Computed values

We ran r2SCAN on As on Se's site in zinc-blende ZnSe [F-43m] (charge -1) and found that its off-center displacement of As is 0.01 Å.